Q: What does r2SCAN on HSE06 geometries give for Si on Hf's site next to interstitial O in HfZrO4 (Pc) (polar orthorhombic phase, Hf and Zr in alternate (001) planes, charge +1, spin 1/2, about C1 symmetry) (remark: this charge is never the stable one)?
A: The net spin on all the Hf atoms is 0.01 electrons, the net spin on all the O atoms is 1.00 electrons, the net spin on all the Si atoms is -0.01 electrons and the net spin on all the Zr atoms is 0.00 electrons.

Q: What does PBEsol on HSE06 geometries give for the vacancy-hafnium pair (V_{In}–Hf_{In}) in bixbyite indium sesquioxide (charge -1, spin 1/2, on the In site with 6 O at a mean 2.18 Å and the In site with 6 O at a mean 2.19 Å, about C1 symmetry) (remark: this charge is never the stable one)?
A: The net spin on all the Hf atoms is 0.00 electrons, the net spin on all the In atoms is -0.02 electrons and the net spin on all the O atoms is 1.02 electrons.

Task: estimate the HSE06 result for the zirconium-silicon pair (Zr_{Hf}–Si_{Hf}) in polar orthorhombic hafnium dioxide (Pca2₁, no. 29) (charge +1, spin 1/2, about C1 symmetry) (remark: the electron may be partly the host's own).
Answer: net spin on all the Hf atoms -0.01 electrons, net spin on all the O atoms 1.02 electrons, net spin on all the Si atoms -0.01 electrons and net spin on all the Zr atoms 0.00 electrons

Q: What does r2SCAN on HSE06 geometries give for the hafnium-hafnium pair (Hf_{La}–Hf_{La}) in hexagonal lanthanum(III) oxide (charge -1, spin 1/2, about C1 symmetry) (remark: this charge is never the stable one; the cell is far too small for this state)?
A: The net spin on all the Hf atoms is 0.01 electrons, the net spin on all the La atoms is 0.56 electrons and the net spin on all the O atoms is 0.43 electrons.